Simulation summary

At the DFT (PBE) level, the (100) facet of ordered Hf0.6Zr0.4N [No. 12] (film 4.7 angstroms in thickness) shows an E_vac − EF of 3.91 eV.